DFT results

With DD-RSH-CAM, we obtain for substitutional Ge on the P site in cubic BP (remark: this charge state isn't settled) a distance from the Ge atom to its nearest neighbour, B (charge +1) of 2.01 Å, a displacement of the Ge atom from the lattice site (charge +1) of 0.06 Å, a distance from the Ge atom to its nearest neighbour, B (charge 0) of 2.03 Å and a displacement of the Ge atom from the lattice site (charge 0) of 0.03 Å.
With r2SCAN meta-GGA, we obtain for substitutional Ge on the C site in B₄C [Cm] (site 2a, first coordination shell 6 × B, average site–B distance 1.74 Å) a distance from the Ge atom to its nearest neighbour, B (charge 0) of 1.84 Å and a displacement of the Ge atom from the lattice site (charge 0) of 0.20 Å.